Simulation summary

## Tl3Y2AcSe6 (C2/m)
r2SCAN+rVV10 results
Tl 6s electron count per atom (filled states): 1.9
occupied Tl 6s band center relative to the valence band maximum: -4.78 eV
Tl 6p electron count per atom (filled states): 0.9
Y 4d electron count per atom (filled states): 1.7
Ac 6d electron count per atom (filled states): 1.8
Ac 5f electron count per atom (filled states): 0.4

## Tl4PuS4 (C2/m)
r2SCAN+rVV10 results
mh* (∥ layers): 1.3 m_e
valence band DOS mass: 0.83 m_e
300 K effective density of valence-band states NV: 1.9e+19 cm^-3
valence-band separation Ev1 − Ev2 within the VBM spin channel: 0.20 eV
depth of the opposite-spin valence-band top below the VBM: 0.23 eV

## Li2RaSiS4 (I-42m)
r²SCAN results
calculated bandgap: 3.25 eV

## Au₂GeBi (R-3m, #166)
r²SCAN results
unsigned quadrupole coupling constant (QCC) of Bi: 49.4 MHz
highest-frequency Bi NQR line: 8.24 MHz

## ZnV₄S₈ (F-43m, #216)
r²SCAN results
n-type DOS effective mass: 0.73 m_e
conduction-band effective DOS at 300 K: 1.6e+19 cm^-3
energy of the next same-spin conduction band above the lowest conduction band: 0.00 eV
energy distance to the bottom of the conduction band of opposite spin: 0.19 eV
hole effective mass mp*: 4.5 m_e
valence band DOS mass: 12 m_e

## Y₃Zn₄Sn₄ (Immm, #71)
r²SCAN results
abs. cross section per particle volume (small sphere in water, 400–700 nm): 12 μm²/μm³
abs. cross section per particle volume (small sphere in water, 700–1350 nm): 4.5 μm²/μm³

## ScTiPt₂Cu₂Al₂ (P-4m2, #115)
r²SCAN results
position of the reflectivity dip: 400 nm
R at the reflectance dip: 38 %

## AcPuO5 (Immm)
r2SCAN+U results
absolute local spin moment on Pu including SOC: 1.06 Bohr magnetons